Calculated properties

[r2SCAN] F3 Tl1 (space group R-3c): energy of formation = -2.0 eV per atom [lab value: F3 Tl1 (Pnma): formation enthalpy -573.2 kJ/mol (298 K)]
[r2SCAN] Ba1 Cl1 O2 Sb1 (space group Cmcm): energy of formation = -2.3 eV per atom
[PBEsol] Ca1 Mg4 Pd1 (space group Cmcm): energy of formation = -0.3 eV per atom
[r²SCAN+rVV10] Br3 Cu1 H8 N2 (space group Pnma): energy of formation = -0.5 eV per atom
[r²SCAN+rVV10] Cs2 O4 Te1 (space group Pnma): energy of formation = -1.6 eV per atom
[r2SCAN] CsBrF (space group Pmma): energy of formation = -1.9 eV per atom
[r2SCAN] Ca1 F4 Pd1 (space group I4/mcm): energy of formation = -2.8 eV per atom
[r²SCAN+rVV10] F4 K4 O6 Ti3 (space group Fmm2): energy of formation = -3.1 eV per atom
[PBE] Ir1 Na1 S2 (space group P-3m1): energy of formation = -0.7 eV per atom
[r2SCAN] orthorhombic perovskite RbNbO3: energy of formation = -2.7 eV per atom
[r²SCAN+rVV10] Br1 Pd1 Se1 (space group P42/mmc): energy of formation = -0.4 eV per atom
[r²SCAN+rVV10] Cu1 Ho1 S2 (space group P3m1): energy of formation = -1.6 eV per atom